Simulation summary

BiSbTe3 [C2] by PBE → ΔE<sub>f</sub> -0.07 eV/atom